Computed values

## uranium tungsten carbide (UWC2) (Pnma), (001) surface, film 16.5 angstroms in thickness
DFT (PBEsol) results
density of states within about 0.2 eV of the Fermi energy: 0.990 states/eV per atom

## U2PN2 (P-3m1), (10-11) surface, film 11.6 angstroms in thickness
DFT (PBEsol) results
remark: doubtful: the average over energy may be far from the value at the Fermi level itself, and can even change the other way
density of states within about 0.2 eV of the Fermi energy: 1.708 states/eV per atom